DFT results

compound  system  functional  remark  A_iso(²⁹Si) [MHz]  silicon-29 dipolar hyperfine coupling constant (A∥ − A_iso)/2 [MHz]
silicon  tellurium-vacancy complex, charge -1, spin 1/2, about Cs symmetry, nucleus: Si with 4 Si at 2.36 Å, 4.0 Å from the atom with the most spin, mean of 2 alike  DD-PBE0 on HSE06 geometries  the isotropic part lacks core polarization  -10.9  -1.93